Zn2SiF8 [C2/m] was studied in r²SCAN (remark: without LO-TO splitting), where its highest zone-center phonon frequency equals 718 cm-1.

Within r²SCAN, BaGa2Mg2N4 [Cm] is found to have a powder d of 7.85 pm/V, a largest d with pump and harmonic polarised alike of 15.1 pm/V and a Miller ratio of 0.071 pm/V.

N-type conduction in BeCdSe2 [Cm] was studied in HSE06 + SOC, where its Seebeck coefficient at 900 K (doping 1e+18 per cm³) equals -423 μV/K, its Seebeck coefficient at 900 K (doping 1e+19 per cm³) equals -232 μV/K and its Seebeck coefficient at 900 K (doping 1e+20 per cm³) equals -85 μV/K.

HoPt [Pnma] was studied in r²SCAN, where its resistivity rise at 300 K equals 0.34 % per K, its resistivity at 77 K equals 4.2 μΩ cm, its resistivity of 8nm wire along best of three axes at 300 K equals 31 μΩ cm, its current weighted mean free path at 300 K equals 8.4 nm, its Drude lifetime at 300 K equals 15 fs and its electronic thermal conductivity by Wiedemann Franz at 300 K equals 36 W/(m K).

CuO4Se [Pnma] (at 600 K) was studied in r²SCAN, where its lattice thermal conductivity within one 100 nm grain (a) equals 1.5 W/(m K), its lattice thermal conductivity within one 100 nm grain (b) equals 1.4 W/(m K) and its lattice thermal conductivity within one 100 nm grain (c) equals 1.2 W/(m K).

Positive charge carriers (holes) in Ca6FNSn2 [Fm-3m] was studied in HSE06 + SOC, where its highest power factor over relaxation time (300 K) equals 4.5 ×10¹⁰ W/(m K² s), its highest power factor over relaxation time (600 K) equals 20 ×10¹⁰ W/(m K² s) and its highest power factor over relaxation time (900 K) equals 42 ×10¹⁰ W/(m K² s).

H2MnO7P2 [C2/c] (at 300 K) was studied in r2SCAN+U, where its lattice thermal conductivity (a) equals 3.2 W/(m K), its lattice thermal conductivity (b) equals 2.7 W/(m K) and its lattice thermal conductivity (c) equals 2.5 W/(m K).

B4Ta3 [Immm] was studied in r²SCAN, where its mean linear thermal expansion (100 K) equals 2.2 ppm/K, its mean linear thermal expansion (200 K) equals 4.0 ppm/K, its mean linear thermal expansion (300 K) equals 5.2 ppm/K, its mean linear thermal expansion (400 K) equals 6.0 ppm/K, its mean linear thermal expansion (500 K) equals 6.4 ppm/K and its mean linear thermal expansion (700 K) equals 6.8 ppm/K.

Positive charge carriers (holes) in GaO3Sc [P63/mmc] was studied in HSE06 + SOC, where its Seebeck coefficient at 900 K (doping 1e+18 per cm³) equals 825 μV/K, its Seebeck coefficient at 900 K (doping 1e+19 per cm³) equals 627 μV/K, its Seebeck coefficient at 900 K (doping 1e+20 per cm³) equals 431 μV/K and its Seebeck coefficient at 900 K (doping 1e+21 per cm³) equals 252 μV/K.

Within HSE06 + SOC, n-type conduction in LaO6PtSb [P312] is found to have a highest power factor over relaxation time (300 K) of 14 ×10¹⁰ W/(m K² s), a highest power factor over relaxation time (600 K) of 27 ×10¹⁰ W/(m K² s) and a highest power factor over relaxation time (900 K) of 31 ×10¹⁰ W/(m K² s).

KO7SbZn4 [P63mc] was studied in r²SCAN, where its mean on site force constant (K) equals 32 N/m, its mean on site force constant (Zn) equals 196 N/m, its mean on site force constant (Sb) equals 521 N/m and its mean on site force constant (O) equals 215 N/m.

Within r²SCAN, As4La8PS3 [R-3m] is found to have a superconducting temperature at other mu star (0.10) of 0.00 K and a superconducting temperature at other mu star (0.16) of 0.00 K.

Holes in Zn4P6ON12 [I-43m] was studied in HSE06 + SOC, where its highest power factor over relaxation time (300 K) equals 24 ×10¹⁰ W/(m K² s), its highest power factor over relaxation time (600 K) equals 35 ×10¹⁰ W/(m K² s) and its highest power factor over relaxation time (900 K) equals 40 ×10¹⁰ W/(m K² s).

Holes in Ag3Bi3SnSe8 [R-3m] was studied in HSE06 + SOC, where its highest power factor over relaxation time (with a coefficient of at least 100 microvolt per K, 300 K) equals 17 ×10¹⁰ W/(m K² s).

Cu3Sb4Y3 [I-43d] was studied in r²SCAN, where its mean phonon frequency (Y) equals 125 cm-1, its mean phonon frequency (Cu) equals 154 cm-1 and its mean phonon frequency (Sb) equals 124 cm-1.

La2O6S [C2/c] was studied in r²SCAN, where its highest polar longitudinal frequency equals 1206 cm-1.